Mo (molybdenum) (Im-3m, No. 229), ordered alloy with tantalum at a site fraction x = 1/16 on the molybdenum sublattice, neutral Mo15Ta cell of symmetry Pm-3m, in tension along [100], other stresses relaxed; DFT-r2SCAN (remark: not checked against measurements; earlier instabilities weren't tested; too small to tell from the k-mesh's error); change in the ideal tensile strength from the pure host's -1.2 %